Computed values

Compound  Symmetry  Theory  Electric field gradient Vzz at Cr [×10²¹ V/m²]  (Vxx − Vyy)/Vzz at the Cr site  Magnitude of CQ(Cr) [MHz]  Highest NQR transition frequency for Cr [MHz]  Electric field gradient Vzz at V [×10²¹ V/m²]  (Vxx − Vyy)/Vzz at the V site
CrVF5 (chromium vanadium fluoride)  C2/c  r²SCAN+U  7.98  0.36  28.9  14.8  -7.04  0.22